Simulation summary

When the (100) surface of SrCuCrAs2 (I-4m2) (4.0 Å film) is calculated with HSE06 hybrid DFT (remark: doubtful), the electron affinity is 4.11 eV. We ran vdW-DF2 on orthorhombic HfZrIn2N4 (Imma, #74) (remark: doubtful: it includes the strain energy of another functional's geometry) and found that its energy of mixing from HfInN2 and ZrInN2 in the P4/nmm structure is -1.372 meV/atom. We ran optB88-vdW on a (001) slab of tetragonal RuPt2 (I4/mmm, #139) (d_slab = 17.5 Å) and found that its theoretical band gap is 0.00 eV. When Ag substituting for Zn (next to 4 Mn and 8 Zn) in MnAuZn6 (P4/mmm) (16.7% Ag) is calculated with WC, the density of states within about 0.4 eV of the Fermi level is 0.369 states/eV per atom, the spin polarisation near the Fermi level is -26.62 %, the net spin moment of the cell is 3.239 μB and the largest spin moment on one atom is 3.248 μB. We ran r2SCAN meta-GGA on a (001) slab of monoclinic ScGa2AlO6 (C2/c, #15) (d_slab = 5.2 Å) and found that its theoretical smallest direct gap is 3.309 eV. We ran HSE06 hybrid DFT on monoclinic Pt5Ni (Pm, #6) (remark: doubtful) and found that its density of states within about 0.4 eV of the Fermi level is 0.533 states/eV per atom, its spin polarisation near the Fermi level is -0.96 % and its largest spin moment on one atom is 1.528 μB. We ran HSE06 hybrid DFT on orthorhombic Ti3In (Pmmn, #59) and found that its theoretical band gap is 0.00 eV. We ran HSE06 hybrid DFT on Ca_K (3-fold site) in orthorhombic K7NbAs4 (Pmn2_1, #31) (1 out of 14) and found that its substitution energy is -0.20 eV. When neutral V_Pd (6-fold site) in monoclinic Sr3Pd7Si2 (C2/m, #12) (cell size N_atoms = 36) is calculated with HSE06 hybrid DFT, the density of states within about 0.4 eV of the Fermi level is 0.339 states/eV per atom. When neutral In_Al (next to 2 As and 2 Sb) in monoclinic In2AlAsSb2 (Pm, #6) (24-atom supercell, elemental reference states) is calculated with r2SCAN+SOC (remark: doubtful: it includes the strain energy of another functional's geometry), the formation energy is 0.08 eV. We ran HSE06 hybrid DFT on tetragonal Ta5Mo3 (P4/mmm, #123) and found that its density of states within about 0.4 eV of the Fermi level is 0.793 states/eV per atom. When In_Cd (site 2 of 5) in trigonal Cd5Zn3S8 (P3m1, #156) (1 out of 15) is calculated with r2SCAN meta-GGA, the lattice constant a is 4.011 Å, the lattice constant c is 26.76 Å, the mean distance from the doped site to its 4 nearest neighbours is 2.528 Å and the change in volume per atom is 0.674 %. We ran r2SCAN meta-GGA on a (101) slab of tetragonal Zr3RuFe2 (P4/mmm, #123) (d_slab = 12.0 Å) and found that its density of states within about 0.2 eV of the Fermi level is 0.724 states/eV per atom, its spin polarisation near the Fermi level is -17.73 % and its largest spin moment on one atom is 2.916 μB. We ran r2SCAN meta-GGA on neutral As_Ag in rhombohedral Li2CaAg2As2 (R-3m, #166) (cell size N_atoms = 28) and found that its mean outward shift of the defect site's first shell of neighbours is 0.038 Å and its largest shift of a host atom is 0.418 Å. We ran HSE06 hybrid DFT on Rh substituting for Pd in MoSi2-type Ti2Pd (I4/mmm) (1 in 9) and found that its substitution energy is -0.59 eV. We ran HSE06 hybrid DFT on a (101) slab of tetragonal La6Sn3O2 (I4/mmm, #139) (d_slab = 9.5 Å) and found that its theoretical band gap is 0.00 eV.